Simulation summary

Compound & Space group & Case & Theory & Result \\
\hline
Ta & Im-3m & randomly placed Zr atoms on Ta sites, 12.0 per 100 lattice sites & GGA-PBEsol & density 15.7 g/cm³; volume change from the perfect crystal with as many sites (uncertain by 0.5 points or more) 2.7 % \\
cubic HfN & Fm-3m & random substitution of hafnium by tantalum, Hf-site fraction 24%, overall site fraction 12.0/100 & GGA-PBEsol & density 14.4 g/cm³; volume change from the perfect crystal with as many sites (uncertain by 0.5 points or more) -1.9 % \\
cubic Al3Sc & Pm-3m & random substitution of aluminum by indium, Al-site fraction 33%, overall site fraction 25.0/100 & GGA-PBEsol & density 4.75 g/cm³; volume change from the perfect crystal with as many sites (uncertain by 0.5 points or more) 10.2 % \\
polar orthorhombic Hf0.5Zr0.5O2 (space group Pca2_1) with 3.12% of the cations replaced by Ga and 1.56% of the anions replaced by F & - & zero stress, one Zr16Hf15GaO63F special quasirandom structure (SQS) & r2SCAN+rVV10 & density 8.114 g/cm³; effective polar phonon frequency 306 cm-1 \\
polar orthorhombic (Pca21) HfO2 with Sr on 3.12% of the cation sites and Ta on 6.25% of the cation sites & - & stress-free, one quasi-random Hf29Ta2SrO64 cell & r2SCAN+rVV10 & density 10.367 g/cm³; effective polar phonon frequency 305 cm-1 \\
cubic Al & Fm-3m & random substitution of aluminum by rhenium, c = 12.0/100 per lattice site & GGA-PBEsol & density 4.98 g/cm³; volume change from the perfect crystal with as many sites (uncertain by 0.5 points or more) -5.0 % \\